Formula; Symmetry; Theory; Remark; Energy relative to the Aea2 phase [meV/atom]
SO2; I41/amd; SevenNet-0 (machine-learned potential); doubtful: it includes the strain energy of another functional's geometry; 1090